Calculated properties

With r2SCAN, we obtain for LaTiTa3O11 (space group C2) an electrons per atom (filled shells, La 5d) of 1.0, a band centre from the valence band top (filled shells, La 5d) of -2.98 eV, an electrons per atom (filled shells, La 4f) of 0.2, a band centre from the valence band top (filled shells, La 4f) of -1.87 eV, an electrons per atom (filled shells, Ti 3d) of 1.9 and a band centre from the valence band top (filled shells, Ti 3d) of -3.06 eV.